[r2SCAN] In12ScY3 in P4/mmm: plasma frequency = 5.84 eV, rms Fermi velocity = 8.01 ×10⁵ m/s, resistivity times mean free path = 12.6 ×10⁻¹⁶ Ω m², lowest plasma frequency = 5.84 eV, highest plasma frequency = 5.85 eV, resistivity times mean free path along best axis = 12.6 ×10⁻¹⁶ Ω m²
[r2SCAN] GaHfRhRu in F-43m: plasma frequency = 1.81 eV, rms Fermi velocity = 4.81 ×10⁵ m/s, resistivity times mean free path = 78.5 ×10⁻¹⁶ Ω m²
[r2SCAN] Al4Ca2MgZn3 in P-4m2: plasma frequency = 5.40 eV, rms Fermi velocity = 7.78 ×10⁵ m/s, resistivity times mean free path = 13.9 ×10⁻¹⁶ Ω m², lowest plasma frequency = 3.53 eV, highest plasma frequency = 6.13 eV, resistivity times mean free path along best axis = 11.0 ×10⁻¹⁶ Ω m²
[r2SCAN] As2BaCaPt2 in P-3m1: plasma frequency = 4.79 eV, rms Fermi velocity = 5.74 ×10⁵ m/s, resistivity times mean free path = 14.9 ×10⁻¹⁶ Ω m², lowest plasma frequency = 1.81 eV, highest plasma frequency = 5.72 eV, resistivity times mean free path along best axis = 11.2 ×10⁻¹⁶ Ω m²
[r2SCAN] YCoSn2 in Immm: plasma frequency = 2.52 eV, rms Fermi velocity = 3.63 ×10⁵ m/s, resistivity times mean free path = 30.0 ×10⁻¹⁶ Ω m², lowest plasma frequency = 1.28 eV, highest plasma frequency = 3.87 eV, resistivity times mean free path along best axis = 13.3 ×10⁻¹⁶ Ω m²
[r2SCAN] InNb14Sn in Cmmm: plasma frequency = 4.51 eV, rms Fermi velocity = 3.64 ×10⁵ m/s, resistivity times mean free path = 9.52 ×10⁻¹⁶ Ω m², lowest plasma frequency = 3.83 eV, highest plasma frequency = 5.61 eV, resistivity times mean free path along best axis = 6.37 ×10⁻¹⁶ Ω m²
[r2SCAN] YZrIr in P-62m: plasma frequency = 2.83 eV, rms Fermi velocity = 2.69 ×10⁵ m/s, resistivity times mean free path = 17.9 ×10⁻¹⁶ Ω m², lowest plasma frequency = 2.58 eV, highest plasma frequency = 3.28 eV, resistivity times mean free path along best axis = 13.9 ×10⁻¹⁶ Ω m²
[r2SCAN] Hf2V3Ir in R-3m: plasma frequency = 3.12 eV, rms Fermi velocity = 3.95 ×10⁵ m/s, resistivity times mean free path = 21.6 ×10⁻¹⁶ Ω m², lowest plasma frequency = 2.98 eV, highest plasma frequency = 3.38 eV, resistivity times mean free path along best axis = 18.8 ×10⁻¹⁶ Ω m²